## tetragonal SrCuIn3 (I4mm, No. 107)
r2SCAN+SOC results
density of states N(E) averaged over approximately EF ± 0.2 eV: 0.357 states/eV per atom

## orthorhombic ZrZnSb2 (Amm2, No. 38), cell parameters taken from ZrAlSb2
hybrid DFT (HSE06) results
density of states N(E) averaged over approximately EF ± 0.2 eV: 0.506 states/eV per atom

## MgHfPtZn (F-43m)
revTPSS results
density of states N(E) averaged over approximately EF ± 0.2 eV: 0.443 states/eV per atom
⟨vF⟩: 4.269 10⁵ m/s

## cubic Cu7Si (Fm-3m, No. 225)
HSE12s results
remark: doubtful: the k-mesh, or the interpolation on it, may be too coarse
density of states N(E) averaged over approximately EF ± 0.2 eV: 0.221 states/eV per atom

## cubic Co2AlSi (Fm-3m, No. 225), (110) plane strained biaxially by +1.6%
DFT (LDA) results
density of states N(E) averaged over approximately EF ± 0.2 eV: 0.608 states/eV per atom
⟨vF⟩: 3.376 10⁵ m/s
spin polarisation of the electronic states near the Fermi level: 1.29 %
maximum local spin moment: 0.461 Bohr magnetons
E_strain: 6.694 meV/atom
mean in-plane stress σ∥ (positive = tensile): 6.167 GPa

## tetragonal BaCaZn (P4/nmm, No. 129)
HSEsol+SOC results
density of states N(E) averaged over approximately EF ± 0.2 eV: 0.837 states/eV per atom

## tetragonal SrZnSi (I41md, No. 109)
DFT (r2SCAN) results
density of states N(E) averaged over approximately EF ± 0.2 eV: 0.419 states/eV per atom
Drude ħω_p (rms average over x, y and z): 2.446 eV
ωp (basal plane): 2.920 eV
c-axis unscreened plasma energy: 0.946 eV
orientationally averaged ρλ figure of merit: 32.38 10⁻¹⁶ Ω m²
basal-plane ρλ: 22.84 10⁻¹⁶ Ω m²

## FeB-type titanium monosilicide (Pnma, No. 62), (100) plane strained biaxially by +1.6%
WC results
density of states N(E) averaged over approximately EF ± 0.2 eV: 0.319 states/eV per atom

## TiNbAlC (P-3m1)
WC results
density of states N(E) averaged over approximately EF ± 0.2 eV: 0.306 states/eV per atom

## orthorhombic TaW3CN3 (Pmm2, No. 25), cell parameters taken from VW3CN3
hybrid DFT (HSE06) results
density of states N(E) averaged over approximately EF ± 0.2 eV: 0.297 states/eV per atom

## RhPtSi (F-43m)
DFT (r2SCAN) results
density of states N(E) averaged over approximately EF ± 0.2 eV: 0.317 states/eV per atom
⟨vF⟩: 9.284 10⁵ m/s
Voigt–Reuss–Hill shear modulus: 84.87 GPa
isotropic Young's modulus in the Voigt–Reuss–Hill (VRH) scheme: 227.0 GPa
c11: 438.2 GPa
c12: 130.3 GPa

## tetragonal Mo3In (P4/mmm, No. 123)
vdW-DF3-opt1 results
density of states N(E) averaged over approximately EF ± 0.2 eV: 0.664 states/eV per atom
⟨vF⟩: 3.294 10⁵ m/s

## orthorhombic MgNiZn (Imma, No. 74)
SCAN+rVV10 results
density of states N(E) averaged over approximately EF ± 0.2 eV: 0.411 states/eV per atom

## tetragonal WRu3 (P4/mmm, No. 123)
r2SCAN+SOC results
density of states N(E) averaged over approximately EF ± 0.2 eV: 0.914 states/eV per atom

## YScP2 (R-3m)
hybrid DFT (HSE06) results
density of states N(E) averaged over approximately EF ± 0.2 eV: 0.066 states/eV per atom

## NbIr3 (Pm-3m), at 2 GPa
DFT (r2SCAN) results
density of states N(E) averaged over approximately EF ± 0.2 eV: 0.342 states/eV per atom
⟨vF⟩: 6.583 10⁵ m/s

## MgHfIr2 (Fm-3m)
DFT-PBEsol results
density of states N(E) averaged over approximately EF ± 0.2 eV: 0.091 states/eV per atom
Voigt–Reuss–Hill shear modulus: 103.5 GPa
isotropic Young's modulus in the Voigt–Reuss–Hill (VRH) scheme: 266.1 GPa
c11: 317.9 GPa
c12: 150.3 GPa
c44: 119.3 GPa

## Cu2Te2S (C2/m)
DFT-PBEsol results
density of states N(E) averaged over approximately EF ± 0.2 eV: 0.467 states/eV per atom
Voigt–Reuss–Hill shear modulus: 13.03 GPa
isotropic Young's modulus in the Voigt–Reuss–Hill (VRH) scheme: 36.82 GPa
VRH Poisson's ratio: 0.413
vL (polycrystal): 3.734 km/s
speed of sound (shear waves, polycrystal): 1.440 km/s

## trigonal Lu2AuCuGe2 (P3m1, No. 156), cell parameters taken from Y2AuCuGe2
DFT-PBEsol results
density of states N(E) averaged over approximately EF ± 0.2 eV: 0.186 states/eV per atom
Drude ħω_p (rms average over x, y and z): 1.855 eV
ωp (basal plane): 2.106 eV
orientationally averaged ρλ figure of merit: 67.06 10⁻¹⁶ Ω m²
basal-plane ρλ: 54.44 10⁻¹⁶ Ω m²

## LaIrRh (Imma)
HISS results
density of states N(E) averaged over approximately EF ± 0.2 eV: 0.286 states/eV per atom

## Hg5Se4Te (R-3m)
HISS results
remark: doubtful
density of states N(E) averaged over approximately EF ± 0.2 eV: 0.274 states/eV per atom

## orthorhombic BaPtInSn2 (Imm2, No. 44)
optB88-vdW results
density of states N(E) averaged over approximately EF ± 0.2 eV: 0.441 states/eV per atom

## Zr2Se3Te (P3m1), on the lattice of Pt2Se3Te
HSE06+D3(BJ) results
density of states N(E) averaged over approximately EF ± 0.2 eV: 0.186 states/eV per atom

## monoclinic AuGeAs2 (C2/m, No. 12), at p = 10 GPa
BLYP results
density of states N(E) averaged over approximately EF ± 0.2 eV: 0.355 states/eV per atom
⟨vF⟩: 9.208 10⁵ m/s

## orthorhombic tungsten monoboride
r2SCAN+rVV10 results
density of states N(E) averaged over approximately EF ± 0.2 eV: 0.369 states/eV per atom
⟨vF⟩: 7.041 10⁵ m/s

## rhombohedral Nb2WMo4 (R3m, No. 160)
LDA (VWN) results
density of states N(E) averaged over approximately EF ± 0.2 eV: 0.486 states/eV per atom

## monoclinic Ca2N2S (C2/c, No. 15), uniaxially strained by +1.6% along [010]
DFT-PBEsol results
density of states N(E) averaged over approximately EF ± 0.2 eV: 0.518 states/eV per atom
E_strain: 0.937 meV/atom
uniaxial stress σ (positive in tension): 1.051 GPa

## monoclinic Sr2ZnAl6 (C2/m, No. 12), cell parameters taken from Ca2ZnAl6
hybrid DFT (HSE06) results
density of states N(E) averaged over approximately EF ± 0.2 eV: 0.288 states/eV per atom

## tetragonal BaAuIn2Ge (I4mm, No. 107)
DFT (LDA) results
density of states N(E) averaged over approximately EF ± 0.2 eV: 0.338 states/eV per atom

## rhombohedral Hf2TiC2 (R-3m, No. 166)
HSEsol results
density of states N(E) averaged over approximately EF ± 0.2 eV: 0.335 states/eV per atom

## orthorhombic La2YTi (Pmmm, No. 47)
DFT (r2SCAN) results
density of states N(E) averaged over approximately EF ± 0.2 eV: 1.322 states/eV per atom
⟨vF⟩: 2.930 10⁵ m/s
Drude ħω_p (rms average over x, y and z): 3.749 eV
orientationally averaged ρλ figure of merit: 13.34 10⁻¹⁶ Ω m²

## orthorhombic ordered EuPd2As0.5P1.5 (Amm2, No. 38)
DFT (r2SCAN) results
density of states N(E) averaged over approximately EF ± 0.2 eV: 0.727 states/eV per atom
spin polarisation of the electronic states near the Fermi level: 53.96 %
maximum local spin moment: 6.767 Bohr magnetons